Computed values

| Compound | Space group | Functional | Result |
|---|---|---|---|
| Li₄Au₃Sb | I4/mmm | r2SCAN | incompressibility 56 GPa |
| BaSrHgGe | P4/nmm | AM05 | density of states within about 0.4 eV of the Fermi energy 0.532 states/eV per atom |